Calculated properties

- GaAl4SbAs4 (Imm2): r2SCAN+D3(BJ) mean electron mass 0.34 electron masses
- monoclinic C3H6N6O5 (#14), at 6 GPa: r²SCAN (remark: doubtful) mean electron mass 4.92 electron masses
- trigonal Ca3Al3Si2NbO14 (#150): DFT-LDA (remark: doubtful) mean electron mass 2.62 electron masses
- X2-YSO (#15), +1.5% equibiaxial strain in (010): GGA-PBEsol mean electron mass 0.54 electron masses
- orthorhombic Al4InP2Sb3 (#44), +1.5% strain along the [001] axis, no transverse cell relaxation: WC mean electron mass 0.13 electron masses
- hexagonal RbTe (#189), at 2 GPa: r²SCAN mean electron mass 0.23 electron masses
- 3R-InAgO2, shear strain of +3.38% between the [1-100] and [11-20] directions: r²SCAN mean electron mass 0.32 electron masses
- rhombohedral Na4BaAs2 (#166), +3% (10-10) biaxial strain, out-of-plane dimension fixed: r²SCAN mean electron mass 0.12 electron masses
- tetragonal LaScAl2O6 (#123): GGA-PBEsol mean electron mass 0.70 electron masses
- orthorhombic Pb2GeTe3 (#71): r²SCAN mean electron mass 0.13 electron masses
- skippenite (Bi2Se2Te), under uniaxial strain of +1.2% in the [0001] direction: rVV10 mean electron mass 0.11 electron masses
- monoclinic C2H4N2S2 (#14), at 4 GPa: DFT-LDA (remark: doubtful) mean electron mass 1.95 electron masses